With r2SCAN + Kubo-Greenwood on PBEsol geometries, we obtain for randomly distributed substitutional Cl on N sites in N1 Ti1 (Fm-3m) (6% of N sites, equivalent to 2.9 per 100 total lattice sites, no thermal vibrations, isotropic average) (remark: not checked against measurements) a residual resistivity of 30.5 μΩ cm and a residual resistivity per defect concentration of 11 μΩ cm per % of sites. Calculations on SiI4 adsorbate on a hydroxylated TiO2(001) anatase surface with a terminal OH coverage of 4.7 per nm² (molecular adsorption, coverage 0.78 nm⁻²) with ωB97M-V//r2SCAN+rVV10 (remark: not checked against measurements; the real surface's reconstruction is left out) yield an adsorption energy (negative if bound) of -0.74 eV.